{"formula": "reduced-density amorphous InGaZnO4 (ρ = 4.75 g cm⁻³)", "case": "In atom (bonded to 4 O; 1.98 Å from the defect) at an O vacancy (charge +2; the missing O was bonded to 1 In and 2 Ga; nearest metals In at 2.0 Å, Ga at 2.7 Å, Ga at 3.0 Å, Ga at 3.2 Å and Ga at 3.7 Å)", "xc": "r2SCAN meta-GGA", "remark": "not checked against measurements; a learned potential made the glass; includes a lasting rearrangement of the glass; without the cell's charged background, about 0.2 eV higher per unit of positive charge; with the core hole its sign may differ", "ΔE_B(In 1s, initial state) with respect to the pristine-film In average [eV]": 0.57, "initial-state contribution to the In 1s binding energy shift, referenced to the same atom with no defect present [eV]": 0.13}